Computed values

Sr₂PtZn₃Ga₄ [P-4m2] | r2SCAN | electric field gradient V_zz at Sr: -0.86 ×10²¹ V/m² | asymmetry parameter of the electric field gradient at Sr: 0.17 | absolute value of the nuclear quadrupole coupling constant of strontium: 6.33 MHz | highest-frequency Sr NQR line: 1.05 MHz
ScPuI₄ [P2/m] | r²SCAN+rVV10 | electric field gradient V_zz at Sc: -1.60 ×10²¹ V/m² | asymmetry parameter of the electric field gradient at Sc: 0.71 | absolute value of the nuclear quadrupole coupling constant of scandium: 8.51 MHz | highest-frequency Sc NQR line: 1.73 MHz